DFT results

At the r2SCAN+rVV10 level, the reaction AlMe2(OiPr) → AlMe(OiPr)* + Me* (dissociative adsorption) on clean anatase TiO$_2$ (101) surface (simulation cell of area 1.16 nm²) shows a post-reaction bond distance R(Al-O) of the newly formed bond of 1.82 Å and a post-reaction bond distance R(C-Ti) of the newly formed bond of 2.08 Å.